r2SCAN gives the (111) facet of vacancy-ordered double perovskite Cs2TeCl6 (18.7 Å slab) an ionization potential of 6.31 eV.

SCAN predicts that a sheet of Hf2S2TeSe has an ionization potential of 5.46 eV.

PBE predicts that the (11-20) facet of ordered Zn0.5Hg0.5S0.5Te0.5 (R3m) (6.5 Å slab) has an ionization potential of 5.47 eV.

HSE06@PBE gives the (100) surface of HfZrO4 (Pmmn) (3.6 Å film) an ionization potential of 7.41 eV.

PBEsol gives the (110) surface of Al2PAs (Pmn21) (10.2 Å film) an ionization potential of 5.52 eV.

PBE+D3(BJ) gives a sheet of ordered Sn0.5Ge0.5SSe (Cm) (number of layers: 1) an ionization potential of 5.84 eV.

PBE predicts that the (11-20) facet of ZnHgMgTe3 (P3m1) (4.5 Å slab) has an ionization potential of 5.40 eV.

PBE gives the (100) facet of BiAgSCl2 (Cmcm) (6.0 Å slab) an ionization potential of 6.13 eV.

PBEsol predicts that the (110) facet of CaBrCl (P2/m) (3.5 Å slab) has an ionization potential of 6.43 eV.

HSE03 gives the (0001) facet of α-quartz SiO2 (P3_121) (9.2 Å slab) an ionization potential of 9.44 eV. When SiO2 (amorphous) is measured, the ionisation energy is 9.4 eV.

PBEsol gives the (11-20) surface of InGaAlP3 (P3m1) (7.9 Å film) an ionization potential of 5.47 eV.

HSE06@PBE gives the (110) facet of SnSe2 (I-42d) (8.2 Å slab) an ionization potential of 6.54 eV.

r2SCAN gives the (11-20) surface of wurtzite InN (P63mc) (9.0 Å film) an ionization potential of 5.52 eV.

PBEsol gives the (11-20) surface of Cd2HgSeTe2 (P3m1) (4.5 Å film) an ionization potential of 5.35 eV.

r2SCAN+D3(BJ) gives the (11-20) facet of ordered Cd0.5Zn0.5Te (P3m1) (13.3 Å slab) an ionization potential of 5.50 eV.

PBEsol gives a sheet of ordered In0.75Ga0.25Se (remark: doubtful) an ionization potential of 5.92 eV.

PBE predicts that a sheet of WSTe (P-3m1) (N = 2 layers) has an ionization potential of 3.54 eV.

r2SCAN+D4 gives a sheet of Bi2Te3 (R-3m) (1 layer) an ionization potential of 5.58 eV. As measured, Bi2Te3 (R-3m) has an ionisation energy of 5.3 eV (photoemission threshold).

optB88-vdW predicts that a sheet of Ga5InTe6 (Cm) (N = 2 layers) has an ionization potential of 5.07 eV.

PBE+D3(BJ) predicts that the (001) facet of clinopyroxene MgGeO3 (5.1 Å slab) has an ionization potential of 6.43 eV.

HSE06@PBE predicts that the (11-20) facet of Zn3STe2 (P3m1) (8.3 Å slab) has an ionization potential of 5.92 eV.

PBE gives the (11-20) facet of In3AsSb2 (P3m1) (9.0 Å slab) an ionization potential of 4.67 eV.

r2SCAN predicts that a sheet of CdCl2 (R-3m) (N = 4 layers) has an ionization potential of 8.31 eV.

HSE06@PBE predicts that a sheet of ordered GaSe0.875S0.125 (Cm) (number of layers: 1) (remark: doubtful) has an ionization potential of 6.32 eV.

SCAN gives a sheet of MoSeTe (P3m1) (1 layer) (remark: doubtful) an ionization potential of 5.67 eV.

PBE+D3(BJ) predicts that a sheet of PtZrSe4 (P2/m) (N = 2 layers) (remark: doubtful: the cells may differ in a second way, such as a distortion that only some of them made, so their differences needn't come from the stated change) has an ionization potential of 5.31 eV.

r2SCAN+D3(BJ) gives the (010) facet of CdSbS2Br (C2/m) (3.9 Å slab) an ionization potential of 6.49 eV.

PBEsol gives the (100) facet of Al2GaAsSb2 (Imm2) (8.5 Å slab) an ionization potential of 4.97 eV.

HSE06 gives a neutral W vacancy in a sheet of WSSe (36-atom cell) (remark: doubtful) an ionization potential of 5.29 eV.

PBEsol predicts that the (10-10) facet of FeMg2SrH8 (P-3m1) (3.9 Å slab) (remark: doubtful) has an ionization potential of 3.61 eV.

PBEsol predicts that the (100) facet of AlGaInN3 (P2_1) (9.8 Å slab) has an ionization potential of 5.46 eV.

HSE03 predicts that the (10-10) facet of Pb3S2Se (P-3m1) (7.3 Å slab) has an ionization potential of 5.39 eV.